Calculated properties

* Ba₂HfZrO₆ (space group Fm3̄m): HSE06 volume 14.6 Å³ per atom
* MgSe (magnesium selenide) (space group I4̄m2): LDA volume 25.9 Å³ per atom
* Pt₃Au₂ (space group P3̄m1): WC volume 16.0 Å³ per atom
* SbOCl₂Br (space group C2/m): DD-RSH-CAM calculated band gap 3.23 eV